First-principles data

| Formula | Method | Remark | Result |
|---|---|---|---|
| rock salt-type KBr(110) covered by CoAl(110) | r²SCAN+rVV10 | - | interfacial separation 2.64 angstrom |
| RhIn on InGaAs2(110) | r²SCAN with HSE06 band edges | this method failed its lab check | Schottky barrier height for electrons 0.12 eV; Schottky barrier height for holes 0.40 eV |
| cubic AlP(110) with a bcc Cr(100) overlayer | r²SCAN+rVV10 | this method failed a lab check: work of separation | work of interfacial separation 2.10 J m⁻² |
| V3Ba on amorphous SiO2 | r²SCAN with HSE06 band edges | a learned potential made the glass; doubtful | Schottky barrier height for holes 6.543 eV |
| W$_{2}$B/O-terminated diamond(110) Schottky junction | r2SCAN | - | interfacial energy γ -0.19 J m⁻² |
| vertical PbFI/MoSSe heterostructure of monolayers | r²SCAN+rVV10 | - | E$_{bind}$ 12.85 meV/Å^2; interlayer spacing 3.681 angstrom; interface dipole potential step -0.079 eV |
| monoclinic GeS$_{2}$(001) with a monoclinic TaSb$_{2}$(001) overlayer | r²SCAN+rVV10 | - | shortest film–substrate distance 2.31 angstrom; interfacial dipole energy -1.53 eV |
| a-LaO$_{0.91}$N$_{0.39}$/GaSb interface | r2SCAN | a learned potential made the glass; this method failed its lab check | dielectric layer mass density 5.761 g cm⁻³; relative permittivity of the insulating film at optical frequencies 4.998 |
| crystalline Ru gate electrode on a-Al$_{2}$O$_{3}$, with 2 interfacial O atoms per nm² | r2SCAN | a learned potential made the glass; this method failed its lab check | effective work function of the metal on the dielectric 5.049 eV |
| P63/mcm Sc5Ge3(0001) on F-43m GaAs(111)B | r²SCAN+rVV10 | - | shortest film–substrate distance 2.50 angstrom; interfacial dipole energy -1.66 eV |
| rhombohedral trifluoride-type AlF$_{3}$(01$\bar{1}$2) covered by Cr(110) | r²SCAN+rVV10 | - | interfacial separation 1.57 angstrom |
| trigonal Se(10$\bar{1}$0)/tetragonal BaTiO$_{3}$(110) heterojunction | r²SCAN+rVV10 with HSE06 band edges | - | hole barrier from Se into BaTiO$_{3}$ 1.48 eV; electron barrier from BaTiO$_{3}$ into Se -0.23 eV |
| NiAs/InAlP$_{2}$(001) Schottky junction | r2SCAN | - | interfacial energy γ 0.81 J m⁻² |
| TiTe$_{2}$ contact to monolayer TiS$_{3}$ | r²SCAN+rVV10 with HSE06 band edges | this method failed a lab check: a barrier's change between two contacts, against spectra | Schottky barrier height for electrons 0.415 eV; Schottky barrier height for holes 0.70 eV |
| Pn-3m Ag2O(100) on Fm-3m BaSe(100) | r²SCAN+rVV10 | - | work of interfacial separation 1.67 J m⁻²; shortest film–substrate distance 2.50 angstrom; interfacial dipole energy 0.32 eV |
| Zr$_{2}$Pd/Ge(100) Schottky junction | r2SCAN | - | interfacial energy γ -0.94 J m⁻² |